DFT results

Ba2MgAlBO6 (R3m) by r2SCAN (remark: doubtful: the cell and its end members may not have kept one structure) -> excess enthalpy over a mechanical mixture of R3̄m Ba₂MgB₂O₆ and R3̄m Ba₂MgAl₂O₆ 16.04 meV atom⁻¹